First-principles data

compound	case	theory	remark	molecular adsorption energy, E(surface + molecule) − E(surface) − E(molecule) [eV]
clean (110) surface of tungsten	HfCl4 adsorbed on a full inhibitor layer of CF3COOH (bound by CF3COOH → C2OF3* + O* + ½ H2; 3.4 per nm²), 1.48 nm² supercell	optB88-vdW//r2SCAN+rVV10	not checked against measurements	-1.15
bare Ru(0001)	CF3C2H4SH adsorbed, 1.01 nm² cell	optB88-vdW//r2SCAN+rVV10	not checked against measurements	-1.61
clean (110) surface of molybdenum	bis(tert-butylimido)bis(dimethylamido)molybdenum adsorbed on a full inhibitor layer of bis(dimethylamino)dimethylsilane (bound by SiMe2(NMe2)2 → SiC6H17N2* + ½ H2; 2.0 per nm²), 1.54 nm² supercell	rev-vdW-DF2//r2SCAN+rVV10	not checked against measurements	-0.66
a-SiO2 with a surface OH coverage of 4.1 per nm²	dicarbonyl(cyclopentadienyl)(ethyl)ruthenium adsorbed, 1.45 nm² supercell	ωB97M-V//r2SCAN+rVV10	not checked against measurements; one patch of a glass that a learned potential made; the slab has a lower form	-1.03
clean (111) surface of copper	HfCl4 adsorbed on a full inhibitor layer of hexanethiol (bound by HexSH → C6H13S* + ½ H2; 6.1 per nm²), less one molecule per cell,, 1.48 nm² supercell	rev-vdW-DF2//r2SCAN+rVV10	not checked against measurements	-0.43
a-Al2O3 with a surface OH coverage of 7.2 per nm²	trimethylgallium adsorbed on a full inhibitor layer of aniline (bound by aniline + OH* → C6H6N* + H2O; 4.5 per nm²), 1.11 nm² supercell	optB88-vdW//r2SCAN+rVV10	not checked against measurements; one patch of a glass that a learned potential made; the slab has a lower form	-0.51
amorphous Si3N4 surface with 4.3 NH2 nm⁻² and 4.3 NH nm⁻²	1,3-dimethylimidazol-2-ylidene adsorbed, 1.16 nm² supercell	rev-vdW-DF2//r2SCAN+rVV10	not checked against measurements; one patch of a glass that a learned potential made; the slab has a lower form	-0.89
a-HfO2 with a surface OH coverage of 6.7 per nm²	methoxo(methyl)bis(methylcyclopentadienyl)hafnium adsorbed on a full inhibitor layer of acetic acid (bound by AcOH + OH* → C2H3O2* + H2O; 6.7 per nm²), less one molecule per cell,, 1.19 nm² supercell	HSE06-D3(BJ)//r2SCAN+rVV10	not checked against measurements; one patch of a glass that a learned potential made	-0.84
a-Ta2O5 with a surface OH coverage of 4.7 per nm²	MoF6 adsorbed, 1.27 nm² supercell	rev-vdW-DF2//r2SCAN+rVV10	not checked against measurements; includes a surface proton's move; one patch of a glass that a learned potential made; the slab has a lower form	-1.33
TiN (100), bare	RuO4 adsorbed on a full inhibitor layer of trimethoxy(propyl)silane (bound by Si(nPr)(OMe)3 → SiC5H13O2* + CH3O*; 1.7 per nm²), 1.78 nm² supercell	r2SCAN+rVV10	not checked against measurements	-3.91